PBE0-D3(BJ)//ωB97X-D3(BJ) gives the gas-phase dissociative ionization e⁻ + SeH(vinyl) → SeH + C2H3⁺ + 2 e⁻ (remark: not checked against measurements) a reaction threshold energy from thermochemistry at 0 K of 11.80 eV.